{"formula": "amorphous In-Ga oxide (In:Ga = 2:1)", "case": "Ga atom (bonded to 4 O at 1.81 to 1.91 Å) (the higher in coupling of 2 such), defect-free, quenched sample 1", "xc": "DFT-r2SCAN", "remark": "such values missed their lab check; a learned potential made the glass", "⁷¹Ga quadrupolar coupling constant C_Q [MHz]": 19.8, "asymmetry η_Q of the quadrupole coupling tensor": 0.58}
{"formula": "a-InGaZnO (In:Ga:Zn = 2:1:1)", "case": "Ga atom (bonded to 4 O at 1.87 to 1.93 Å), quenched, defect-free, sample ID 3", "xc": "LAK on r2SCAN geometries", "remark": "such values missed their lab check; a learned potential made the glass", "⁷¹Ga quadrupolar coupling constant C_Q [MHz]": 26.6}
{"formula": "amorphous InGaO_x (In/Ga = 1/1)", "case": "Ga atom (bonded to 4 O; 3.44 Å from the defect) at interstitial H (charge -1; as a hydroxyl; nearest metals In at 2.6 Å, In at 2.7 Å, Ga at 2.8 Å, In at 2.8 Å and In at 3.0 Å)", "xc": "DFT-r2SCAN", "remark": "such values missed their lab check; a learned potential made the glass; the structure isn't a minimum in HSE06; metals trap two of the electrons, and in HSE06 such forms are almost never as stable as charge +1; includes a lasting rearrangement of the glass", "⁷¹Ga quadrupolar coupling constant C_Q [MHz]": 19.9, "asymmetry η_Q of the quadrupole coupling tensor": 0.68}
{"formula": "Ga2O3 (amorphous)", "case": "Ga atom (bonded to 4 O at 1.85 to 1.88 Å) (the higher in coupling of 2 such), quenched, defect-free, sample ID 4", "xc": "DFT-r2SCAN", "remark": "such values missed their lab check; a learned potential made the glass", "⁷¹Ga quadrupolar coupling constant C_Q [MHz]": 35.1, "asymmetry η_Q of the quadrupole coupling tensor": 0.19}
{"formula": "amorphous InGaO_x (In/Ga = 3/1)", "case": "Ga atom (bonded to 4 O; 3.98 Å from the defect) at interstitial H (charge -1; as a hydroxyl; nearest metals In at 2.5 Å, In at 2.7 Å, In at 2.7 Å, In at 2.7 Å and In at 2.8 Å)", "xc": "HSE06 on r2SCAN geometries", "remark": "such values missed their lab check; a learned potential made the glass; it may ionize in a larger cell; metals trap two of the electrons, and in HSE06 such forms are almost never as stable as charge +1", "⁷¹Ga quadrupolar coupling constant C_Q [MHz]": -18.7}
{"formula": "a-InGaZnO (In:Ga:Zn = 5:1:3)", "case": "Ga atom (bonded to 4 O; 3.81 Å from the defect) at an O vacancy (charge +2; the missing O was bonded to 3 In and 1 Zn; nearest metals In at 2.3 Å, In at 2.3 Å, Zn at 2.6 Å, In at 2.6 Å and In at 3.7 Å)", "xc": "LAK on r2SCAN geometries", "remark": "such values missed their lab check; a learned potential made the glass", "⁷¹Ga quadrupolar coupling constant C_Q [MHz]": 12.3}
{"formula": "amorphous GaZnO_x (Ga/Zn = 1/2)", "case": "Ga atom (with a share of the trapped electrons; neighbours O at 1.86, 1.89 and 1.97 Å; nearest metal Zn at 2.35 Å; 3.22 Å from the defect) at an O vacancy holding one H (charge -1; as H on metal; the missing O was bonded to 2 Ga and 1 Zn; nearest metals Zn at 1.6 Å, Ga at 1.8 Å, Zn at 3.0 Å, Ga at 3.2 Å and Zn at 3.3 Å)", "xc": "DFT-r2SCAN", "remark": "such values missed their lab check; a learned potential made the glass; metals trap two of the electrons, and in HSE06 such forms are almost never as stable as charge +1", "⁷¹Ga quadrupolar coupling constant C_Q [MHz]": 25.2, "asymmetry η_Q of the quadrupole coupling tensor": 0.65}
{"formula": "a-InGaZnO (In:Ga:Zn = 2:3:1)", "case": "Ga atom (bonded to 4 O; 3.73 Å from the defect) at interstitial H (charge -1; as a hydroxyl; nearest metals Ga at 2.4 Å, In at 2.6 Å, Ga at 2.6 Å, In at 3.0 Å and Zn at 3.1 Å)", "xc": "LAK on r2SCAN geometries", "remark": "such values missed their lab check; a learned potential made the glass; metals trap two of the electrons, and in HSE06 such forms are almost never as stable as charge +1", "⁷¹Ga quadrupolar coupling constant C_Q [MHz]": -15.0}